First-principles data

When gaseous P(SH)2 (name: bis(sulfanyl)phosphorus) is calculated with ωB97M-V//ωB97X-D3(BJ), the ΔE for cation relaxation from the neutral equilibrium structure is -0.22 eV and the energy of the optimised anion relative to the vertically formed anion is -0.83 eV.
When gaseous AgCl(CNMe) (name: chloro(methyl isocyanide)silver) is calculated with ωB97M-V//ωB97X-D3(BJ), the ΔE for cation relaxation from the neutral equilibrium structure is -0.06 eV.
When gaseous SbH2(NCO) (name: dihydrido(isocyanato)antimony) is calculated with ωB97M-V//ωB97X-D3(BJ), the ΔE for cation relaxation from the neutral equilibrium structure is -0.39 eV.
We ran ωB97M-V//ωB97X-D3(BJ) on gaseous NiCl2(AsH3) (name: (arsine)dichloronickel) (remark: spin-contaminated) and found that its ΔE for cation relaxation from the neutral equilibrium structure is -0.58 eV.
We ran ωB97M-V//ωB97X-D3(BJ) on gaseous Ga(OMe) (name: methoxogallium) and found that its ΔE for cation relaxation from the neutral equilibrium structure is -0.37 eV.
When gaseous TiCp2Cl (name: chlorobis(cyclopentadienyl)titanium) is calculated with ωB97M-V//ωB97X-D3(BJ), the ΔE for cation relaxation from the neutral equilibrium structure is -0.06 eV and the energy of the optimised anion relative to the vertically formed anion is -0.24 eV.
We ran ωB97M-V//ωB97X-D3(BJ) on gaseous Sb(OH)2 (name: dihydroxoantimony) and found that its ΔE for cation relaxation from the neutral equilibrium structure is -0.55 eV and its energy of the optimised anion relative to the vertically formed anion is -0.28 eV.
We ran ωB97M-V//ωB97X-D3(BJ) on gaseous RhCp(CO)(NCMe) (name: (acetonitrile)(carbonyl)(cyclopentadienyl)rhodium) and found that its ΔE for cation relaxation from the neutral equilibrium structure is -0.28 eV.
When gaseous GaBr3(CO) (name: tribromo(carbonyl)gallium) is calculated with ωB97M-V//ωB97X-D3(BJ), the ΔE for cation relaxation from the neutral equilibrium structure is -0.72 eV and the energy of the optimised anion relative to the vertically formed anion is -1.68 eV.
When gaseous ZrF3(NH2) (name: amidotrifluorozirconium) is calculated with ωB97M-V//ωB97X-D3(BJ), the ΔE for cation relaxation from the neutral equilibrium structure is -0.76 eV.
We ran ωB97M-V//ωB97X-D3(BJ) on gaseous chd (name: 1,3-cyclohexadiene) and found that its ΔE for cation relaxation from the neutral equilibrium structure is -0.24 eV.
We ran ωB97M-V//ωB97X-D3(BJ) on gaseous ZnHCl (name: chlorohydridozinc) and found that its ΔE for cation relaxation from the neutral equilibrium structure is -0.20 eV.
When gaseous Zr(vinyl)(OMe)3 (name: trimethoxo(vinyl)zirconium) is calculated with ωB97M-V//ωB97X-D3(BJ), the ΔE for cation relaxation from the neutral equilibrium structure is -1.02 eV.
We ran ωB97M-V//ωB97X-D3(BJ) on gaseous PHMe2 (name: dimethylphosphine) and found that its ΔE for cation relaxation from the neutral equilibrium structure is -0.70 eV.
When gaseous ScCl3(NCMe) (name: (acetonitrile)trichloroscandium) is calculated with ωB97M-V//ωB97X-D3(BJ), the ΔE for cation relaxation from the neutral equilibrium structure is -0.84 eV and the energy of the optimised anion relative to the vertically formed anion is -1.06 eV.
We ran ωB97M-V//ωB97X-D3(BJ) on gaseous Cr(acac)2 (name: bis(acetylacetonato)chromium) and found that its ΔE for cation relaxation from the neutral equilibrium structure is -0.91 eV.